| compound | case | functional | remark | result |
|---|---|---|---|---|
| gaseous Ni(SiH3)Cl | - | ωB97X-D3(BJ) | - | magnitude of the dipole moment 3.02 D |
| gaseous Hf(OSiCl(OSiH3)2)CpCl2 | - | ωB97X-D3(BJ) | - | magnitude of the dipole moment 3.09 D |
| gaseous SnCl3(iPr-amd) | iPr-amd: N,N'-diisopropylacetamidinato | PBE0-D3(BJ) | - | permanent electric dipole moment 7.40 D; energy of the highest-lying occupied molecular orbital -6.99 eV; calculated HOMO–LUMO gap 5.28 eV; vibrational zero-point energy 653.5 kJ mol⁻¹; entropy at 298 K and standard pressure 605 J/(mol K); harmonic wavenumber of the most intense infrared absorption 1604 cm-1 |
| neutral F atom interacting with a neutral Co atom in vacuum | lowest electronic state found, positive if the Co end is positive | scalar-relativistic r2SCAN | - | dipole moment at a separation of 0.4 Å -0.32 D; dipole moment at a separation of 0.45 Å -0.96 D; dipole moment at a separation of 0.5 Å -1.52 D; dipole moment at a separation of 0.6 Å -2.47 D; dipole moment at a separation of 0.7 Å -3.11 D; dipole moment at a separation of 0.8 Å -3.26 D |
| gaseous [VCl4]2 | - | PBE0-D3(BJ) | a ground state's spin is unsure | permanent electric dipole moment 0.03 D; energy of the highest-lying occupied molecular orbital -8.09 eV; calculated HOMO–LUMO gap 3.27 eV; vibrational zero-point energy 30.8 kJ mol⁻¹; entropy at 298 K and standard pressure 579 J/(mol K); harmonic wavenumber of the most intense infrared absorption 491 cm-1 |
| gaseous CF3COOH | name: trifluoroacetic acid | ωB97M-V without VV10//ωB97X-D3(BJ) | - | permanent electric dipole moment 2.18 D; mean electronic polarisability at zero frequency 5.37 Å3 |
| gaseous Al(CH2CHCH2)Cl2 | - | PBE0-D3(BJ) | - | dipole moment (magnitude) 2.62 D; highest occupied molecular orbital (HOMO) level -7.35 eV; calculated HOMO-LUMO gap 6.17 eV; E_ZPE 192.4 kJ mol⁻¹; entropy S°(T) at T = 298 K 382 J/(mol K) |
| gaseous P(OtBu)3 | - | PBE0-D3(BJ) | - | permanent electric dipole moment 0.92 D; energy of the highest-lying occupied molecular orbital -6.36 eV; calculated HOMO–LUMO gap 6.16 eV; vibrational zero-point energy 998.6 kJ mol⁻¹; entropy at 298 K and standard pressure 609 J/(mol K); harmonic wavenumber of the most intense infrared absorption 992 cm-1 |
| gaseous AlMe3(AsH3) | - | PBE0-D3(BJ) | - | permanent electric dipole moment 2.91 D; energy of the highest-lying occupied molecular orbital -7.14 eV; calculated HOMO–LUMO gap 6.45 eV; vibrational zero-point energy 341.6 kJ mol⁻¹; entropy at 298 K and standard pressure 439 J/(mol K); harmonic wavenumber of the most intense infrared absorption 701 cm-1 |
| gaseous AlCl3(NH3) | - | PBE0-D3(BJ) | - | permanent electric dipole moment 6.13 D; energy of the highest-lying occupied molecular orbital -8.55 eV; calculated HOMO–LUMO gap 7.36 eV; vibrational zero-point energy 116.3 kJ mol⁻¹; entropy at 298 K and standard pressure 368 J/(mol K); harmonic wavenumber of the most intense infrared absorption 713 cm-1 |
| gaseous BiH2(NHtBu) | - | PBE0-D3(BJ) | - | permanent electric dipole moment 1.05 D; energy of the highest-lying occupied molecular orbital -6.43 eV; calculated HOMO–LUMO gap 5.75 eV; vibrational zero-point energy 395.1 kJ mol⁻¹; entropy at 298 K and standard pressure 401 J/(mol K); harmonic wavenumber of the most intense infrared absorption 1769 cm-1 |
| gaseous CoF3 | - | PBE0-D3(BJ) | - | permanent electric dipole moment 0.00 D; energy of the highest-lying occupied molecular orbital -11.09 eV; calculated HOMO–LUMO gap 5.87 eV; vibrational zero-point energy 15.9 kJ mol⁻¹; entropy at 298 K and standard pressure 308 J/(mol K); harmonic wavenumber of the most intense infrared absorption 750 cm-1 |
| gaseous GaC8H20Sb, the monomer of Ga3(C6H14Sb)3(Me)6 (C6H14Sb has SMILES C[CH](C)[Sb-][CH](C)C) | from the crystal with space group P21/c, 4 formula units per primitive cell | rev-vdW-DF2 | - | dipole moment magnitude 0.97 D |
| gaseous Rh(SiH3)2Cl(CO)2 | - | ωB97X-D3(BJ) | - | magnitude of the dipole moment 3.46 D |
| gaseous NbEtCl4 | name: tetrachloro(ethyl)niobium | ωB97M-V without VV10//ωB97X-D3(BJ) | - | permanent electric dipole moment 1.92 D |
| neutral Zr atom interacting with a neutral Ru atom in vacuum | lowest electronic state found, positive if the Ru end is positive | scalar-relativistic r2SCAN | - | dipole moment at a separation of 1.3 Å -1.58 D; dipole moment at a separation of 1.4 Å -1.36 D; dipole moment at a separation of 1.5 Å -1.32 D; dipole moment at a separation of 1.6 Å -1.34 D; dipole moment at a separation of 1.8 Å -1.26 D; dipole moment at a separation of 2 Å -1.37 D |